DFT results

IrPtSi2(100) [Pmn21] (7.1 Å film) was studied in MS2 (remark: doubtful: it includes the strain energy of another functional's geometry), where its surface energy equals 2.25 J/m².
WSiC2(11-20) [P3m1] (7.7 Å film) was studied in r2SCAN meta-GGA, where its density of states within about 0.2 eV of the Fermi level equals 0.334 states/eV per atom.
InSn [C2/m] was studied in GGA-PBEsol, where its density of states within about 0.2 eV of the Fermi level equals 0.472 states/eV per atom and its mean Fermi velocity equals 13.16 10⁵ m/s.
Within revTPSS, a sheet of As2Se3 [C2/m] (1 layer) (remark: doubtful: it includes the strain energy of another functional's geometry) is found to have a formation energy of -0.12 eV per atom.
Within GGA-PBEsol, Mg2ZnO3(10-10) [P-3m1] (7.8 Å film) is found to have an electron affinity of 3.95 eV.
Within HSEsol, a film with its surfaces parallel to the (001) planes of SiO2 (about 9 Å thick, with S for the outermost O) is found to have an electron affinity of 3.86 eV.
Within HSE06@PBE, the (001) surface of GeSiO4 [P21/c] (4.7 Å film) is found to have a calculated band gap of 6.08 eV.
Within PBE+D4, rock-salt AlN(110) (12.9 Å film) (remark: doubtful: it includes the strain energy of another functional's geometry) is found to have a surface energy of 3.78 J/m².